First-principles data

When a C atom (in a molecule with no bond to the surface; bonded to H, 2 C and Ru; one of 8 alike) of intact adsorbed Ru(EtCp)2 on bare, unpassivated (110) NiAl (adsorption density 1.08 nm⁻²) is calculated with RPBE ΔSCF on r2SCAN+rVV10 geometries (remark: its lab check passed, but had no case like this; the hole is probably overscreened in this small cell), the core-level C 1s binding energy (from the Fermi level, calibrated to one measured line) is 284.26 eV.
When gaseous ZnMe(OPh) (name: methyl(phenoxo)zinc) is calculated with binary-encounter-Bethe (BEB) theory on Hartree-Fock orbitals with an ωB97M-V threshold (remark: not checked against measurements), the total electron-impact ionization cross section at 50 eV is 17.9 Å², the total electron-impact ionization cross section at 70 eV is 19.2 Å², the total electron-impact ionization cross section at 100 eV is 19.0 Å², the total electron-impact ionization cross section at 200 eV is 15.6 Å², the total electron-impact ionization cross section at 500 eV is 9.54 Å² and the total electron-impact ionization cross section at 1000 eV is 5.93 Å².
We ran r2SCAN+rVV10 + transition-state theory with a kT/h prefactor on a Si dangling bond (backed by two Si and one O) near the interface of HfSiO4 on Si(001) (0.6 Å into the Si from interface 2, the lower (001) face of Si against HfSiO4, total charge 0, reaction: Si• + H2 → Si-H + H) (remark: one path at one site in one model; the released atom ends up bonded, not free; the same calculation in HSE06 missed its lab check) and found that its log10 of the zero-point-corrected forward rate per second (at 125 °C) is 5.0, its log10 of the zero-point-corrected forward rate per second (at 400 °C) is 8.5, its log10 of the zero-point-corrected reverse rate per second (at 125 °C) is 1.2 and its log10 of the zero-point-corrected reverse rate per second (at 400 °C) is 6.2.
We ran transition-state theory on r2SCAN+rVV10 on the etch step *IrCl3 + *Cl → IrCl4(g) (the Ir is an adatom, and takes Cl from the terrace) on Ir(111) with 1.0 Cl per nm² on its terrace (1.02 nm² cell) (remark: not checked against measurements; the products lie above the transition state) and found that its log10 of the rate constant of crossing the barrier in s⁻¹ (25 °C) is 2.9, its log10 of the rate constant of crossing the barrier in s⁻¹ (250 °C) is 7.1 and its log10 of the rate constant of crossing the barrier in s⁻¹ (600 °C) is 9.4.